Simulation summary

wurtzite-structure GaN containing 8.33 at.% lithium and 16.7 at.% zirconium relative to total cations, stress-free, one quasi-random Ga36Zr8Li4N48 cell, lowest unconstrained path found for polarization reversal in 48 formula units | r2SCAN+rVV10 (remark: not checked against measurements) | switching barrier: 82.3 meV per formula unit
0.25 ML O(hcp)/Ru(0001)-(2×2), surface Ru atom (bonded to O and 9 Ru, and to Cl of the adsorbate; 1.1 Å below the adsorbate-free surface's top heavy atom; one of 4 alike) beside reacted SiMeCl3 (split into CH3ClSi (on O and Ru) and 2 × Cl (on Ru)), coverage 0.99 per nm² | r2SCAN on r2SCAN+rVV10 geometries (remark: other products may be lower) | Bader charge of Ru (ground state): 0.34 e | Bader charge of Ru (with the core hole, counting its charge): 0.01 e | range of the initial-state Ru 3d5/2 shifts over the like atoms (highest less lowest): 0.11 eV
Al [Fm-3m], randomly placed Ni atoms on Al sites, 2.9 per 100 lattice sites | r2SCAN on PBEsol geometries | rough share of the projected density of states at the Fermi level (on Al): 82 % | rough share of the projected density of states at the Fermi level (on Ni): 18 %
gaseous Co(CO)2(NO)(PMe3)⁺, doublet, cation of: dicarbonyl(nitrosyl)(trimethylphosphine)cobalt | ωB97X-D3(BJ) | zero-point energy: 3.785 eV
the gas-phase dissociative ionization e⁻ + Nb(O)H(OiPr)2 → Nb(O)H(OiPr)⁺ (rearranged) + OiPr + 2 e⁻ | PBE0-D3(BJ)//ωB97X-D3(BJ) (remark: not checked against measurements; a ground state's spin is unsure) | thermochemical threshold energy at 0 K: 12.08 eV
TiN(100) clean surface, reaction Zr(NMe2)4 → Zr(NMe2)3* + NMe2* (dissociative adsorption), 1.16 nm² cell | r2SCAN+rVV10 (remark: its electronic state is in doubt) | zero-point correction to the adsorption energy before reaction: 0.04 eV | zero-point correction to the reaction energy (from the separated reactants to the product): -0.01 eV
4H-silicon carbide, complex of a hydrogen interstitial defect and vanadium incorporated on the silicon sublattice, 4H polytype, charge 0, spin 1, on the quasi-cubic site of Si, about Cs symmetry | HSE06 | net spin on all the C atoms: 0.04 electrons | net spin on all the H atoms: 0.08 electrons | net spin on all the Si atoms: 0.10 electrons | net spin on all the V atoms: 1.78 electrons
alpha-quartz silica, cadmium incorporated on the silicon sublattice, charge +1, spin 3/2, about C1 symmetry, nucleus: O with 1 Si at 1.67 Å, with the most spin | PBEsol on HSE06 geometries (remark: a lower, rearranged state exists) | isotropic ¹⁷O hyperfine coupling a: -16.9 MHz | axial ¹⁷O hyperfine coupling b (A∥ = a + 2b): -27.8 MHz | quadrupole coupling eQVzz/h of ¹⁷O: -8.49 MHz | net spin on the atom (in its Voronoi cell): 0.929 electrons
aqueous Si(OSiH3)(OH)2-OH + H2PO4⁻ reaction (Si–O cleavage, SiO2 cluster model), 3 further explicit waters, etchant at 1 mol/L, an alternative to the lowest path found, associative path | r2SCAN-D4/SMD//B3LYP-D4 (remark: this method missed its lab check) | Gibbs energy barrier at 25 °C (largest rise from the reactants or any minimum reached first): 40.1 kJ/mol
diniobium nitride [P-31m, no. 162], Mn in solid solution, rich limits set by the pure elements or spontaneous vacancies, ignoring other compounds | RPBE on r2SCAN geometries (remark: the same calculation in r2SCAN missed its lab check) | equilibrium activation energy of diffusion by Nb vacancies, from its most stable site (Nb-rich): 5.10 eV | equilibrium activation energy of diffusion by Nb vacancies, from its most stable site (N-rich): 3.88 eV
a-SiOₓ (x = 1.75, Si40O70 model), reaction Si-Si + HCl → Si-Cl + H-Si of one molecule with one Si-Si bond, at one 2.35 Å bond picked for a low transition state, with the attacked Si bonded to 3 O and 1 Si, and the leaving Si to 3 O and 1 Si at angles of 102°, 103° and 132° to the bond | rev-vdW-DF2 on r2SCAN+rVV10 geometries (remark: the same calculation in r2SCAN+rVV10 missed its lab check on reaction energies; the glass is a bond-switching model) | reaction energy (from the free gas and the empty glass, negative if favourable): 0.34 eV
amorphous GaZnO_x (Ga/Zn = 1/5), O atom (bonded to 1 Ga and 3 Zn; 3.74 Å from the defect) at an O vacancy holding two H (charge 0; as two H on metals; the missing O was bonded to 1 Ga and 3 Zn; nearest metals Ga at 1.8 Å, Zn at 2.0 Å, Zn at 2.7 Å, Zn at 2.8 Å and Zn at 3.1 Å) | HSE06 on r2SCAN geometries (remark: such values missed their lab check; a learned potential made the glass) | quadrupole coupling C_Q of ¹⁷O: 2.50 MHz
amorphous oxide with a metal composition of In:Ga:Zn = 2:3:1, O atom (bonded to 1 In, 2 Ga and 1 Zn at 1.91 to 2.22 Å), defect-free, quenched sample 7 | r2SCAN (remark: such values missed their lab check; a learned potential made the glass; the sign means little, as η is near 1) | quadrupole coupling C_Q of ¹⁷O: 2.72 MHz | field-gradient asymmetry η: 0.90
amorphous InZnO_x (In/Zn = 1/2), O atom (bonded to 2 In and 2 Zn; 2.87 Å from the defect) (the lower in coupling of 2 such) at an O vacancy holding one H (charge -1; as H on metal; the missing O was bonded to 2 In and 2 Zn; nearest metals Zn at 1.9 Å, In at 2.1 Å, Zn at 2.4 Å, In at 2.5 Å and Zn at 2.9 Å) | r2SCAN (remark: such values missed their lab check; a learned potential made the glass; it may ionize in a larger cell; metals trap two of the electrons, and in HSE06 such forms are almost never as stable as charge +1; includes a lasting rearrangement of the glass) | quadrupole coupling C_Q of ¹⁷O: -2.42 MHz | field-gradient asymmetry η: 0.81
2H-aluminum nitride, complex of sulfur incorporated on the nitrogen sublattice and germanium incorporated on the aluminum sublattice, charge -1, spin 1/2, about Cs symmetry | DD-PBE0 on HSE06 geometries | net spin on all the Al atoms: 0.23 electrons | net spin on all the Ge atoms: 0.41 electrons | net spin on all the N atoms: 0.23 electrons | net spin on all the S atoms: 0.13 electrons
the reaction Zr(CH3)2Cp2(g) + 2/3 Si3H8(g) → ZrSi2(s) + CpH(g) + 7/2 C2H4(g) + 2/3 H2(g) | optB88-vdW//rev-vdW-DF2 (remark: this method missed its lab check, putting depositions too far uphill) | electronic reaction energy: 1.11 eV | reaction free energy with each gas at 1 bar (200 °C): -1.04 eV | reaction free energy with each gas at 1 bar (300 °C): -1.51 eV | reaction free energy with each gas at 1 bar (400 °C): -1.97 eV